First-principles data

## orthorhombic HfTe₆Cl₆ (Pbcm)
r²SCAN+rVV10 results
energy spacing of the two uppermost valence bands: 0.00 eV